Calculated properties

clean AlAs(110), reaction Te (adatom) + As (top layer) → Te (top layer) + As (adatom) (an adatom's exchange into the top layer), 1.36 nm² cell; r²SCAN+rVV10 (remark: not checked against measurements); energy of reaction 0.22 eV; reaction energy to the product, at the best site found 0.15 eV
HfZrO4 (space group Pc, no. 7), Sc–vacancy complex (Sc_Hf–V_O), 2Hf+1Zr-coordinated O site (mean 2.11 Å), net spin polarization 1 μB in the +2 charge state and 0 μB in the +1 charge state; DD-r²SCAN (remark: the host itself traps this carrier about as well); trap level Et − Ev (2+/+) 0.83 eV; trap depth Ec − Et (2+/+) 5.50 eV
TiN(111), with a full layer of NH in the places of the next N, Al atom (bonded to 3 C, and to N of the surface) of intact adsorbed AlEt3, coverage 1.08 per nm²; r²SCAN ΔSCF on r²SCAN+rVV10 geometries (remark: not checked against measurements; an idealized termination; the hole is probably overscreened in this small cell); core-level Al 2p3/2 binding-energy shift (relative to Al bonded to 3 C in gaseous AlEt3, after adding the adsorbate-free surface's work function) -3.94 eV; final-state (screening) part of the Al 2p3/2 shift (relative to Al bonded to 3 C in gaseous AlEt3, after adding the adsorbate-free surface's work function) -1.87 eV
beta-Ga2O3 (space group C2/m, no. 12), Ce dopant on a Ga site, octahedral Ga site, +1 charge state, free-carrier scattering neglected, defect concentration 1×10²⁰ cm⁻³; HSE06 (partly with r²SCAN force constants) + T-matrix and Boltzmann transport (remark: the same calculation in r2SCAN missed its lab check on dopants that give free carriers; the defect's scattering is probably a little low; the longest shear waves are probably too slow); mean phonon scattering rate at 1 THz due solely to defect-induced IFC changes 0.48 ns⁻¹
aqueous conversion of [Ce(C2H6O7P2)(OH)(H2O)5]⁺ (dodecahedral, singlet, ligand bound by 2 phosphoryl O, protonated at alcohol O and phosphoryl O ×2) to [Ce(C2H5O7P2)(H2O)7]⁺ (tricapped trigonal prismatic, singlet, ligand bound by 2 phosphoryl O, protonated at alcohol O and phosphoryl O), balanced by liquid water; ligand, in any protonation state: 1-hydroxyethane-1,1-diphosphonate; ωB97M-V/SMD//B3LYP-D4 with no outer waters (remark: not checked against measurements); standard Gibbs energy difference (products − reactants) at 25 °C 19.8 kJ/mol
amorphous In-Zn oxide (In:Zn = 1:2), O atom (bonded to 1 In and 3 Zn; 2.93 Å from the defect) at an O vacancy (charge +2; the missing O was bonded to 1 In and 3 Zn; nearest metals Zn at 2.0 Å, Zn at 2.1 Å, Zn at 2.5 Å, In at 2.8 Å and In at 2.9 Å); LAK on r²SCAN geometries (remark: such values missed their lab check; a learned potential made the glass; includes a lasting rearrangement of the glass); ¹⁷O NMR quadrupolar coupling parameter C_Q -2.38 MHz
hydroxylated hexagonal La2O3(0001), with 10.0 OH per nm², band of the bend of OH bonded to three La (the highest in wavenumber of 3 such; one mode per cell) at the reacting site before the step O-H* + MoO2Cl2 → O-MoO2Cl* + HCl, 1.2 nm² cell; PBEsol (remark: not checked against measurements; one of several forms of this termination; rough, from few k-points); infrared intensity per cell, sum of the two in-plane polarizations 120 km/mol
reaction AlH(CH3)2* → AlH(CH3)* + CH3* on Al/Ni-terminated NiAl(110) precovered with 2.4 dmap per nm², 1.64 nm² cell, dmap: 1-dimethylamino-2-propoxide; harmonic transition-state theory on optB88-vdW//rev-vdW-DF2 (remark: the same calculation in rev-vdW-DF2 missed its lab check on clean surfaces' barriers; the layer rearranges into a higher form than its reference, and a lower one may exist; an adsorbed state may be short-lived; the layer has a lower arrangement that the search missed); log10 of the forward rate constant in s⁻¹ at 200 °C 4.5; log10 of the forward rate constant in s⁻¹ at 300 °C 5.9; log10 of the forward rate constant in s⁻¹ at 400 °C 6.9
(111) face of bare palladium, ordered monolayer of the amine C4H11N (R-NH2 → RNH2*, R = butyl), surface density 3.81 molecules per nm², 1 in each cell; r²SCAN+rVV10 on rev-vdW-DF2 geometries (remark: not checked against measurements; r2SCAN+rVV10's magnetism here may be an artefact); average reaction energy per adsorbate (uncoated surface and gas as reference, negative = favourable) -1.39 eV; work function of the surface without the monolayer 5.34 eV
Al(CH3)2Cl(ads) → Al(CH3)2(ads) + Cl(ads) on Al-terminated Al3Ta(110), N(CH3)2-precovered at 3.6 nm⁻², surface cell area 1.4 nm²; rev-vdW-DF2 (remark: this method missed its lab check on clean surfaces' barriers; the layer rearranges into a higher form than its reference, and a lower one may exist); ETS − EIS, with the adsorbed reactant as initial state 0.60 eV; transition-state energy relative to the gas-phase reactant -0.09 eV
the reaction Cu(CH3N(CH3)CH2C(CH3)O)(dmap)* → Cu(dmap)* + CH3N(CH3)CH2C(CH3)O* on Al/Cu-terminated η2-CuAl(001) (axes b < c < a), dmap: 1-dimethylamino-2-propoxide; optB88-vdW//rev-vdW-DF2 (remark: the same calculation in rev-vdW-DF2 missed its lab check; the saddle has no imaginary mode on a rigid slab); ETS − EIS, with the adsorbed reactant as initial state 0.85 eV
tellurantimony (Sb2Te3), Se dopant on a Te site, Wyckoff site 3a, coordination number 6 with Sb ligands, mean distance 3.17 Å, each chemical potential equal to the energy per atom of the pure element; r²SCAN+rVV10 with HSE06 band edges (remark: an unsure finite-size correction; not checked against measurements); defect formation energy E^f for a mid-gap Fermi level -0.21 eV; defect charge state q (EF at midgap) 0.00 e
nitrided SiO2 layer on (11-20)-oriented 4H-SiC, Si atom (bonded to 1 H at 1.75 Å and 4 C at 1.90 to 1.96 Å; bonded to the added H; 5.2 Å into the 4H-SiC from the interface) at interstitial H (charge -1; 3.8 Å into the 4H-SiC from the interface) in a stack; HSE06 (remark: one small model of the interface); ground-state IAO charge of Si 1.06 e
F-terminated m-HfO2(-111) (18.3 F nm⁻²), Cl atom (bonded to Al, and to Hf of the surface) of intact adsorbed AlCl3, surface coverage 0.76 nm⁻²; r²SCAN+rVV10 (remark: the surface is metastable, as it has a lower form; a bond of the surface opens); length of the Cl–Al bond 2.26 Å; adsorbate–surface Cl–Hf bond length 2.59 Å; height along the surface normal, measured from the adsorbate-free slab's topmost heavy atom 1.3 Å
a-SiO2 with 4.1 surface OH sites per nm², band of the N-C stretch of CH2 bonded to C and N (mixed with the N-C stretch of CH3 bonded to N; the highest in wavenumber of 3 such; one mode per cell) at the reacting site before the step O-H* + O-Hf(NEtMe)3* → (O)2Hf(NEtMe)2* + HNEtMe (earlier: Hf(NEtMe)4 binds at O-H and loses NEtMe as HNEtMe), cell area 1.5 nm²; r²SCAN+rVV10 (remark: one small patch, and a learned potential made the glass); average bond length for the stretching mode 1.458 Å; bond-projected interatomic force constant in Cartesian coordinates 18.5 eV/Å²; relative weight of the specified vibration in the band 29 %
3C-SiC, Li dopant on a C site, q = +1, spin moment 2 μB, Li relaxed off-site into an interstitial-vacancy-like configuration, without phonon-carrier scattering; PBEsol (partly with r²SCAN force constants) + T-matrix and Boltzmann transport (remark: the same calculation in r2SCAN missed its lab check on dopants that give free carriers; the defect's scattering is probably a little low; leaves out scattering by the defect's spin or reorientation; may not be converged in the phonon mesh; from a small supercell, whose images affect the defect strongly; rough, as an atom is too loosely held to be harmonic; sensitive to a small gap between the defect's levels); κ_lat(300 K) at a defect concentration of 1×10¹⁷ cm⁻³ 469 W/m·K; lattice component of the thermal conductivity at 300 K with 1 × 10¹⁸ defects per cm³ 416 W/m·K; 300 K lattice thermal conductivity at a defect density of 1E19 cm-3 254 W/m·K; 300 K lattice thermal conductivity at a defect density of 1E20 cm-3 77.9 W/m·K
MoN (space group Pnma), S trapped at a vacancy of Mo, S next to 5 Mo and 4 N, host N displaced off the lattice sites, including the vacancy's formation, S taken from S2 gas, removed Mo referred to the pure element; PBEsol on rescaled r²SCAN geometries (remark: not checked against measurements; the defect's cell may have distorted, which slightly raises its energy); solution energy E_sol excluding zero-point energy 3.38 eV; energy of solution corrected for zero-point vibrations using r2SCAN frequencies 3.44 eV
wurtzite GaN (space group P63mc), Sn on Ga's site next to a vacancy of Ga, charge +1, spin 3/2, about Cs symmetry, nucleus: N with 3 Ga at 1.93 to 1.95 Å, 3.63 Å from the atom with the most spin; HSE06 (remark: the ground state is unsure); principal component of A(¹⁴N) with the smallest absolute value -1.11 MHz; ¹⁴N A-tensor eigenvalue of intermediate magnitude -1.11 MHz; ¹⁴N hyperfine A-tensor eigenvalue with the largest absolute value 37.5 MHz; core contribution to A_iso(¹⁴N) -13.1 MHz
MoOCl3 adsorbed on Mo(110) precovered with 10.7 CO per nm², 1.12 nm² cell; rev-vdW-DF2 (remark: this method missed its lab check on clean surfaces; an adsorbed state may be short-lived; it may split as it lands); binding energy to the surface (negative if bound) -1.04 eV; weakening of adsorption relative to the clean surface (positive if weaker) 4.32 eV
CH3N* → CH3* + N* on Al/Ru-terminated RuAl(110); RPBE//rev-vdW-DF2; ETS − EIS, with the adsorbed reactant as initial state 1.52 eV
uncoated rutile-phase TiO2(110), ordered monolayer of the phosphonic acid C6H6F9O3P (R-PO(OH)2 → RPO3H* + H*, R = 1H,1H,2H,2H-perfluorohexyl, H* on a surface anion); rev-vdW-DF2 (remark: not checked against measurements; sensitive to the slab's thickness; a small difference, which magnifies errors); grafting energy per additional molecule between grafting densities of 2.09 and 2.61 nm⁻² (negative = favourable) -2.5 eV
AlSb (F-43m) with 6.25% of the Al atoms replaced by Cd (1.1×10²¹ cm⁻³), periodic doping with neutral atoms, cell held at the pristine r2SCAN+rVV10 size and shape; r2SCAN (remark: not checked against measurements); mean normal strain (εxx + εyy + εzz)/3 on freeing the cell 0.263 %; doping-induced linear strain coefficient β (ε = βN) 2.46 Å3; calculated strain-induced band-gap shift (dopant lattice strain only) 0.011 eV
a-InZnO (In:Zn = 1:3), Zn atom (neighbours O at 1.90, 1.93 and 2.11 Å; H at 1.55 Å; nearest metal Zn at 2.55 Å; 1.55 Å from the defect) at an O vacancy with one H 3.5 Å away (charge -1; as H on metal; the missing O was bonded to 1 In and 3 Zn; the metals nearest to the vacant site are Zn at 1.5 Å, Zn at 2.0 Å, Zn at 2.1 Å, In at 2.1 Å and In at 3.5 Å); r²SCAN ΔSCF (remark: not checked against measurements; a learned potential made the glass; it may ionize in a larger cell; metals trap two of the electrons, and in HSE06 such forms are almost never as stable as charge +1; without the cell's charged background, about 0.2 eV higher per unit of positive charge); Zn 2p XPS binding energy shift vs. the mean over Zn atoms in the defect-free film 0.29 eV
aqueous-phase rupture of the Nb–N linkage in NbO(OH)2-NHNbO(OH)2, a molecular model of surface-oxidised niobium nitride, by H2O2 whose O–O bond stays unbroken, with 3 extra explicit water molecules and 1 M etchant, route where the new group first attaches to the metal; r²SCAN-D4/SMD//B3LYP-D4 (remark: this method missed its lab check; the metal has fewer neighbors than in many solids, so may react far more easily than its film; the metal may hold too few waters; ωB97M-V's barriers on metals are below measured ones; forms with a further bridge, which can be much lower, were left out); free energy of activation ΔG_act (25 °C, max. rise from reactants or any prior minimum) 5.9 kJ/mol; log10 of the Eyring rate constant per bond (s⁻¹) at 25 °C and 1 M etchant 11.8
θ-Al2O3, Mg–Si complex (Mg_Al–Si_Al), charge state +1, total spin 1/2, Al sites with CN = 4 (avg. Al–O 1.77 Å) and CN = 6 (avg. 1.93 Å), point group ≈ C1; DD-PBE0 on HSE06 geometries (remark: HSE06, which gave the structure, may spread the hole too far); N↑ − N↓ summed over all Al atoms -0.01 electrons; N↑ − N↓ summed over all Mg atoms 0.00 electrons; N↑ − N↓ summed over all O atoms 1.02 electrons; N↑ − N↓ summed over all Si atoms 0.00 electrons
Ga dangling bond with three N back-bonds plus an added F atom near the interface between SiO2 and GaN(1-100), 0.7 Å deep in GaN, measured from interface 2; HSE06 (remark: one site in one model; the site was built around H, so may be tight; a lower structure may be missing; not checked against measurements); F dissociation energy to an interstitial site 5.2 Å into GaN, EF at EV of GaN (positive if bound) 3.36 eV; binding energy of F (positive for bound) referenced to the F interstitial 5.2 Å deep in GaN, EF at midgap of GaN 3.36 eV; binding energy of F (positive for bound) referenced to the F interstitial 5.2 Å deep in GaN, EF at the conduction-band minimum of GaN 3.06 eV
Si(111), with one H on each top Si atom, after 7.8 exchanges per nm² of H for F, one impact of a neutral 50 eV Ar atom, incident along the normal, aimed at a point 0.1 Å from the highest Si atom, on a line that passes 0.10 Å from F 1.6 Å above the top and 0.10 Å from Si at the top, slab at 0 K, depths below the host's highest atom, negative above it; r²SCAN molecular dynamics (remark: one trajectory, not a mean); slab kinetic energy at 44.5 fs 39.37 eV; slab kinetic energy at 69.6 fs 22.95 eV; slab kinetic energy at 99.3 fs 11.65 eV; slab kinetic energy at 136.9 fs 8.87 eV; slab kinetic energy at 206.4 fs 6.57 eV; slab kinetic energy at 241 fs 7.26 eV
AlN(0001), with NH2 on three in four of the top Al atoms and NH3 on the rest, one impact of a neutral 25 eV Ar atom, incident along the normal, on a line that passes 0.88 Å from H 0.5 Å above the top and 0.77 Å from H 0.3 Å above the top, slab at 0 K, depths below the host's highest atom, negative above it; r²SCAN molecular dynamics (remark: the total energy wasn't well conserved; one trajectory, not a mean); increase in potential energy at t = 1.2 fs -0.02 eV; increase in potential energy at t = 7.1 fs 0.24 eV; increase in potential energy at t = 13 fs 2.45 eV; increase in potential energy at t = 20.4 fs 9.20 eV; increase in potential energy at t = 35.5 fs 9.88 eV; increase in potential energy at t = 71.1 fs 17.55 eV
the reaction Si2Cl6* → SiCl2SiCl3* + Cl* on Si-terminated CoSi2(111) precovered with 16.1 Si per nm², 1.12 nm² cell; RPBE//rev-vdW-DF2 (remark: the reactant is unbound in this method, so this means little); ETS − EIS, with the adsorbed reactant as initial state 1.21 eV
melt-quenched amorphous InGaZnO4 (quench rate 270 K/ps), O atom (bonded to 2 In and 2 Zn; 3.61 Å from the defect) at an O vacancy with one H 4.0 Å away (charge +1; as H on metal; the missing O was bonded to 1 In and 2 Zn; the metals nearest to the vacant site are Zn at 1.8 Å, In at 2.2 Å, Zn at 2.3 Å, In at 2.8 Å and Ga at 3.1 Å); r2SCAN (remark: not checked against measurements; a learned potential made the glass; includes a lasting rearrangement of the glass; without the cell's charged background, about 0.2 eV higher per unit of positive charge; with the core hole its sign may differ); O 1s binding energy shift in the initial-state approximation, relative to the O mean in the pristine film 0.12 eV; initial-state O 1s core-level shift (CLS) from the same atom's binding energy in the pristine structure 0.40 eV
zinc blende GaAs, vacancy–H complex (V_As–H_i), charge +2, C3v symmetry, local vibrational mode: the highest of 2, mainly a stretch of Ga-H; r2SCAN; mode kinetic energy fraction on the defect H 0.99; angular deviation from ⟨111⟩ of the motion of the hydrogen atom in the defect 0 degrees
a-InZnO (In:Zn = 1:5), Zn atom (bonded to 4 O; 2.37 Å from the defect) at interstitial H (charge +1; as a hydroxyl; nearest metals Zn at 2.2 Å, Zn at 2.4 Å, Zn at 2.4 Å, Zn at 2.7 Å and In at 2.7 Å); LAK on r²SCAN geometries (remark: such values missed their lab check; a learned potential made the glass; includes a lasting rearrangement of the glass); ⁶⁷Zn quadrupolar coupling constant C_Q 16.4 MHz